First-principles data

NiAl2 (space group P-3m1) (biaxial ε∥ = +1%, (0001) plane) was studied in MEAM (force field), where its lowest optical phonon at the zone centre (negative if imaginary) equals 210.4 cm⁻¹. Within DFT-PBEsol, B2 W0.5Mo0.5 (-1.5% uniaxial strain parallel to [111]) is found to have a lowest optical phonon at the zone centre (negative if imaginary) of 186.0 cm⁻¹. Within GFN1-xTB (tight binding), rock salt TiC (space group Fm-3m) (biaxial ε∥ = +1%, (111) plane) is found to have a lowest optical phonon at the zone centre (negative if imaginary) of 361.4 cm⁻¹. LaYTi2O6 (space group Fm-3m) was studied in MACE-MPA-0 (machine-learned potential), where its lowest optical phonon at the zone centre (negative if imaginary) equals -218.4 cm⁻¹. Within DFT-PBEsol, LiBiO3 (space group R-3) is found to have a lowest optical phonon at the zone centre (negative if imaginary) of 87.80 cm⁻¹, a mean electronic relative permittivity of 5.014 and a long-wavelength refractive index (mean over directions) of 2.239. SiGe (space group R3m) (+1% biaxial strain in the (0001) plane) was studied in DFT-r2SCAN, where its lowest optical phonon at the zone centre (negative if imaginary) equals 99.02 cm⁻¹. hcp Cu (space group P63/mmc) was studied in DFT (LDA), where its lowest optical phonon at the zone centre (negative if imaginary) equals 116.5 cm⁻¹. An isolated sheet of Sb2Te3 (both in-plane lattice constants changed by +0.5%) was studied in PET-OMAD-S+D3(BJ) (machine-learned potential), where its lowest optical phonon at the zone centre (negative if imaginary) equals 46.98 cm⁻¹. Within PBE+D3(BJ), ordered In0.5Ga0.5Se0.5Te0.5 (space group R3m) (biaxial ε∥ = -2%, (0001) plane) is found to have a lowest optical phonon at the zone centre (negative if imaginary) of 42.44 cm⁻¹. Within MACE-MPA-0+D3(BJ) (machine-learned potential), ordered GaTe0.5Se0.5 (space group R3m) (at p = 3 GPa) is found to have a lowest optical phonon at the zone centre (negative if imaginary) of 53.12 cm⁻¹. Pb3Zr2O7 (space group I4/mmm) was studied in DFT-PBEsol, where its lowest optical phonon at the zone centre (negative if imaginary) equals -112.6 cm⁻¹. Within DFT-PBE, RhIrAl2 (space group P4/mmm) (lattice parameters set to RhCoAl2 values) is found to have a lowest optical phonon at the zone centre (negative if imaginary) of 140.6 cm⁻¹. Within DFT-PBE, Mg2Pb (space group Fm-3m) (under uniaxial strain of +2% in the [110] direction, other dimensions fixed) is found to have a lowest optical phonon at the zone centre (negative if imaginary) of 160.0 cm⁻¹. Within SevenNet-0 (machine-learned potential), MgPdO2 (space group Pmna) is found to have a lowest optical phonon at the zone centre (negative if imaginary) of 103.4 cm⁻¹. Ga3As2Bi (space group I-4m2) was studied in DFT-PBE, where its lowest optical phonon at the zone centre (negative if imaginary) equals 40.88 cm⁻¹. Within PET-OMat-S (machine-learned potential), ordered Mg0.25Zn0.75O (space group P3m1) is found to have a lowest optical phonon at the zone centre (negative if imaginary) of 75.03 cm⁻¹. Within SevenNet-l3i5+D3(BJ) (machine-learned potential), K2Au2GeSe4 (space group Fddd) is found to have a lowest optical phonon at the zone centre (negative if imaginary) of 18.68 cm⁻¹. Within WC, HgBe2SeTe2 (space group I-4m2) (remark: doubtful) is found to have a lowest optical phonon at the zone centre (negative if imaginary) of 36.64 cm⁻¹. ordered Mg0.5Zn0.5Se (space group R-3m) was studied in PET-MAD-S 1.6 (machine-learned potential), where its lowest optical phonon at the zone centre (negative if imaginary) equals 64.37 cm⁻¹. Si2CGe (space group P3m1) was studied in GFN1-xTB (tight binding), where its lowest optical phonon at the zone centre (negative if imaginary) equals 104.2 cm⁻¹. In2AlAs2Sb (space group I-4m2) was studied in PW91, where its lowest optical phonon at the zone centre (negative if imaginary) equals 42.47 cm⁻¹. Within DFT-PBEsol, Ag2Pb (space group Fm-3m) is found to have a lowest optical phonon at the zone centre (negative if imaginary) of 83.31 cm⁻¹. Within DFT-PBE, wurtzite AlAs (space group P63mc) is found to have a lowest optical phonon at the zone centre (negative if imaginary) of 70.79 cm⁻¹, a mean electronic relative permittivity of 9.476 and a long-wavelength refractive index (mean over directions) of 3.078. When AlAs (F-43m) is measured, the refractive index is 2.95 (at 850 nm). When AlAs (sphalerite, F-43m) is measured, the electronic permittivity is 8.16 (extrapolated to high frequency). HfO2 (space group P42/nmc) (-2% uniaxial strain along [001]) was studied in DFT-PBEsol, where its lowest optical phonon at the zone centre (negative if imaginary) equals 107.6 cm⁻¹. Within DFT-PBEsol, ZnGeN2 (space group R3m) (+1.6% biaxial strain in the (0001) plane, other dimensions held) is found to have a lowest optical phonon at the zone centre (negative if imaginary) of 123.0 cm⁻¹. RhCu2Al3 (space group Fmm2) was studied in SevenNet-l3i5 (machine-learned potential), where its lowest optical phonon at the zone centre (negative if imaginary) equals -57.81 cm⁻¹. An isolated sheet of ordered SbTa0.5Nb0.5S4 was studied in PET-OMAD-S (machine-learned potential), where its lowest optical phonon at the zone centre (negative if imaginary) equals 25.94 cm⁻¹. Within DFT-PBE, a sheet of GaS (-0.8% uniaxial strain in its plane, at right angles to a shortest lattice vector) is found to have a lowest optical phonon at the zone centre (negative if imaginary) of 67.93 cm⁻¹. GaAlO3 (space group R32) (biaxial ε∥ = +1.5%, (0001) plane) was studied in DFT-PBEsol, where its lowest optical phonon at the zone centre (negative if imaginary) equals 183.6 cm⁻¹, its mean electronic relative permittivity equals 3.842, its long-wavelength refractive index (mean over directions) equals 1.960 and its birefringence (extraordinary less ordinary index) equals -0.042. Within rigid-ion Morse (force field), NiAl2O4 (space group Fd-3m) is found to have a lowest optical phonon at the zone centre (negative if imaginary) of 198.5 cm⁻¹. RuCu2 (space group Fm-3m) was studied in DFT-PBE, where its lowest optical phonon at the zone centre (negative if imaginary) equals 163.7 cm⁻¹. ordered Cd0.5Zn0.5S (space group P-4m2) (biaxial ε∥ = +0.75%, (001) plane) was studied in DFT-PBEsol, where its lowest optical phonon at the zone centre (negative if imaginary) equals 70.13 cm⁻¹, its mean electronic relative permittivity equals 6.269 and its long-wavelength refractive index (mean over directions) equals 2.504.